Li$_2$NiIn (F-43m)
functional: MACE-MPA-0 (machine-learned potential)
lowest optical phonon at the zone centre (negative if imaginary): 140.9 cm⁻¹